RbYBiH (R3m, No. 160)
functional: DFT-r2SCAN
B_0: 17 GPa

TaNbC2 (Cm)
functional: PET-OMAD-S (machine-learned potential)
B_0: 291 GPa

Y3Se4 (R-3m)
functional: r²SCAN+rVV10
B_0: 38 GPa

NaBaP (F-43m, No. 216)
functional: PET-OMAD-S (machine-learned potential)
B_0: 27 GPa